Simulation summary

Q: What does MACE-MPA-0+D3(BJ) (machine-learned potential) give for a neutral vacant B site in w-boron arsenide (36-atom supercell, B-rich conditions)?
A: The formation energy is 1.6 eV.